{"compound": "gaseous CdH", "method": "PBE0-D3(BJ)", "interatomic distance between the central cadmium atom and the hydrogen atom of the ligand [Å]": 1.769, "intrinsic atomic orbital charge on the central Cd [e]": 0.52, "Q_Bader of the central Cd [e]": 0.29}